{"formula": "Cs2NiFe(CN)6", "sg": "Fm-3m", "xc": "r²SCAN", "avg. Bader vol. (Cs) [Å^3]": 38.1, "avg. Bader vol. (Ni) [Å^3]": 8.5, "avg. Bader vol. (Fe) [Å^3]": 7.8, "avg. Bader vol. (C) [Å^3]": 10.1, "avg. Bader vol. (N) [Å^3]": 18.8}
{"formula": "orthorhombic MgCaBaAsP", "sg": "Cmc2₁, no. 36", "xc": "r²SCAN+rVV10", "avg. Bader vol. (Ba) [Å^3]": 29.5, "avg. Bader vol. (Ca) [Å^3]": 14.4, "avg. Bader vol. (Mg) [Å^3]": 7.0, "avg. Bader vol. (As) [Å^3]": 41.5, "avg. Bader vol. (P) [Å^3]": 43.5}
{"formula": "β-VLi₃O₄", "xc": "r²SCAN", "avg. Bader vol. (Li) [Å^3]": 3.0, "avg. Bader vol. (V) [Å^3]": 7.3, "avg. Bader vol. (O) [Å^3]": 16.8}
{"formula": "monoclinic TaScSr₂S₆", "sg": "P2₁/c, no. 14", "xc": "r²SCAN", "avg. Bader vol. (Sr) [Å^3]": 18.4, "avg. Bader vol. (Sc) [Å^3]": 10.1, "avg. Bader vol. (Ta) [Å^3]": 11.9, "avg. Bader vol. (S) [Å^3]": 28.0}
{"formula": "Hf6C4As", "sg": "Cmcm", "xc": "r²SCAN", "avg. Bader vol. (Hf) [Å^3]": 12.9, "avg. Bader vol. (C) [Å^3]": 14.3, "avg. Bader vol. (As) [Å^3]": 24.1}
{"formula": "tetragonal BiAlNi₂Zr₂", "sg": "I-42d, no. 122", "xc": "r²SCAN", "avg. Bader vol. (Zr) [Å^3]": 15.4, "avg. Bader vol. (Ni) [Å^3]": 21.2, "avg. Bader vol. (Al) [Å^3]": 12.0, "avg. Bader vol. (Bi) [Å^3]": 27.7}
{"formula": "monoclinic GaY₆S₅", "sg": "C2/m, no. 12", "xc": "r²SCAN", "avg. Bader vol. (Y) [Å^3]": 15.6, "avg. Bader vol. (Ga) [Å^3]": 32.1, "avg. Bader vol. (S) [Å^3]": 27.7}
{"formula": "Sr2As2S5", "sg": "Pca21", "xc": "r²SCAN", "avg. Bader vol. (Sr) [Å^3]": 19.6, "avg. Bader vol. (As) [Å^3]": 17.5, "avg. Bader vol. (S) [Å^3]": 29.8}